First-principles data

compound & case & method & remark & initial-state O 1s core-level binding energy shift relative to the O average in the defect-free film [eV] & ΔEB(O 1s, initial state) with respect to the same site in the defect-free cell [eV] \\
\hline
amorphous indium gallium zinc oxide with an atomic ratio of In:Ga:Zn = 3:1:2 & O atom (of a hydroxyl; neighbours Ga at 1.94 Å (which has 5 O), In at 2.26 Å (7 O); H at 0.975 Å; 0.97 Å from the defect) at interstitial H (charge -1; as a hydroxyl; nearest metals Ga at 2.4 Å, In at 2.6 Å, Zn at 2.7 Å, In at 2.7 Å and In at 2.9 Å) & DFT-r2SCAN & not checked against measurements; a learned potential made the glass; metals trap two of the electrons, and in HSE06 such forms are almost never as stable as charge +1; includes a lasting rearrangement of the glass; without the cell's charged background, about 0.2 eV higher per unit of positive charge; with the core hole its sign may differ & 0.59 & 0.96 \\
low-density non-crystalline InGaZnO4 (mass density 4.75 g/cm³) & O atom (bonded to 1 In, 1 Ga and 1 Zn; 3.99 Å from the defect) at interstitial H (charge +1; as a hydroxyl; nearest metals Ga at 2.4 Å, Ga at 2.6 Å, Zn at 2.7 Å, Zn at 2.9 Å and In at 3.2 Å) & DFT-r2SCAN & not checked against measurements; a learned potential made the glass; without the cell's charged background, about 0.2 eV higher per unit of positive charge; with the core hole its sign may differ & 0.44 & 0.02 \\
amorphous indium gallium zinc oxide with an atomic ratio of In:Ga:Zn = 5:1:6 & O atom (bonded to 1 In, 1 Ga and 1 Zn; 2.94 Å from the defect) at interstitial H (charge -1; as H on metal; nearest metals Zn at 1.6 Å, In at 2.0 Å, Zn at 3.0 Å, Ga at 3.1 Å and Zn at 3.2 Å) & DFT-r2SCAN & not checked against measurements; a learned potential made the glass; usually not the lowest form at this charge; without the cell's charged background, about 0.2 eV higher per unit of positive charge; with the core hole its sign may differ & 0.39 & -0.05 \\
amorphous indium gallium zinc oxide with an atomic ratio of In:Ga:Zn = 1:1:4 & O atom (bonded to 1 In, 1 Ga and 1 Zn; 2.89 Å from the defect) at an O vacancy (charge 0; the missing O was bonded to 2 Ga and 1 Zn; nearest metals Ga at 1.4 Å, Ga at 1.6 Å, Zn at 1.7 Å, Ga at 3.1 Å and Ga at 3.5 Å) & DFT-r2SCAN & not checked against measurements; a learned potential made the glass; with the core hole its sign may differ & -0.35 & 0.08 \\
amorphous indium gallium zinc oxide with an atomic ratio of In:Ga:Zn = 4:1:1 & O atom (neighbours In at 2.06 Å (which has 5 O), In at 2.13 Å (5 O), In at 2.21 Å (5 O), In at 2.45 Å (5 O); 2.4 Å from the defect) at an O vacancy (charge +2; the missing O was bonded to 2 In and 2 Ga; nearest metals Ga at 2.2 Å, In at 2.3 Å, In at 2.5 Å, Ga at 2.8 Å and Zn at 3.3 Å) & DFT-r2SCAN & not checked against measurements; a learned potential made the glass; includes a lasting rearrangement of the glass; without the cell's charged background, about 0.2 eV higher per unit of positive charge; with the core hole its sign may differ & 0.59 & 0.82 \\
amorphous In-Zn-O with In:Zn = 2:1 & O atom (bonded to 2 In and 2 Zn; 2.68 Å from the defect) at interstitial H (charge -1; as H on metal; nearest metals Zn at 1.7 Å, In at 1.8 Å, Zn at 3.0 Å, In at 3.2 Å and In at 3.3 Å) & DFT-r2SCAN & not checked against measurements; a learned potential made the glass; usually not the lowest form at this charge; without the cell's charged background, about 0.2 eV higher per unit of positive charge; with the core hole its sign may differ & -0.12 & 0.06 \\
amorphous indium gallium zinc oxide with an atomic ratio of In:Ga:Zn = 1:1:2 & O atom (of a hydroxyl; neighbours Zn at 1.97 Å (which has 4 O), In at 2.13 Å (6 O); H at 0.986 Å; 0.99 Å from the defect) at interstitial H (charge +1; as a hydroxyl; nearest metals Zn at 2.6 Å, In at 2.6 Å, In at 2.8 Å, Zn at 2.8 Å and Ga at 3.0 Å) & DFT-r2SCAN & not checked against measurements; a learned potential made the glass; without the cell's charged background, about 0.2 eV higher per unit of positive charge; with the core hole its sign may differ & 0.41 & 0.62 \\
amorphous In-Ga-Zn oxide (In:Ga:Zn = 1:3:2) & O atom (bonded to 2 Ga and 1 Zn; 2.72 Å from the defect) at an O vacancy holding two H (charge +2; as one H on metal and a hydroxyl; the missing O was bonded to 2 Ga and 1 Zn; nearest metals Ga at 1.7 Å, Zn at 1.9 Å, Ga at 2.5 Å, Ga at 3.1 Å and In at 3.5 Å) & DFT-r2SCAN & not checked against measurements; a learned potential made the glass; without the cell's charged background, about 0.2 eV higher per unit of positive charge; with the core hole its sign may differ & 0.22 & 0.31 \\
amorphous indium gallium zinc oxide with an atomic ratio of In:Ga:Zn = 5:1:3 & O atom (bonded to 3 In and 1 Ga; 3.25 Å from the defect) at interstitial H (charge -1; as a hydroxyl; nearest metals Ga at 2.4 Å, Ga at 2.5 Å, In at 2.6 Å, Zn at 3.0 Å and In at 3.1 Å) & DFT-r2SCAN & not checked against measurements; a learned potential made the glass; it may ionize in a larger cell; metals trap two of the electrons, and in HSE06 such forms are almost never as stable as charge +1; includes a lasting rearrangement of the glass; without the cell's charged background, about 0.2 eV higher per unit of positive charge; with the core hole its sign may differ & -0.13 & 0.18 \\
amorphous indium gallium zinc oxide with an atomic ratio of In:Ga:Zn = 1:3:6 & O atom (bonded to 2 Ga and 1 Zn; 3.92 Å from the defect) at interstitial H (charge +1; as a hydroxyl; nearest metals Zn at 2.4 Å, Ga at 2.4 Å, Ga at 2.5 Å, Ga at 2.5 Å and Zn at 2.6 Å) & DFT-r2SCAN & not checked against measurements; a learned potential made the glass; includes a lasting rearrangement of the glass; without the cell's charged background, about 0.2 eV higher per unit of positive charge; with the core hole its sign may differ & -0.19 & -0.10 \\
amorphous indium gallium zinc oxide with an atomic ratio of In:Ga:Zn = 10:1:1 & O atom (bonded to 3 In; 2.70 Å from the defect) (the lower in shift of 2 such) at an O vacancy (charge 0; the missing O was bonded to 3 In; nearest metals In at 1.8 Å, In at 2.3 Å, In at 2.3 Å, In at 3.1 Å and In at 3.6 Å) & DFT-r2SCAN & not checked against measurements; a learned potential made the glass; it may ionize in a larger cell; with the core hole its sign may differ & 0.36 & 0.26 \\
amorphous In-Ga-Zn oxide (In:Ga:Zn = 2:1:1) & O atom (bonded to 4 In; 2.86 Å from the defect) at interstitial H (charge -1; as H on metal; nearest metals Ga at 1.9 Å, In at 2.0 Å, Zn at 2.5 Å, In at 3.0 Å and In at 3.1 Å) & DFT-r2SCAN & not checked against measurements; a learned potential made the glass; usually not the lowest form at this charge; without the cell's charged background, about 0.2 eV higher per unit of positive charge; with the core hole its sign may differ & 0.17 & -0.12 \\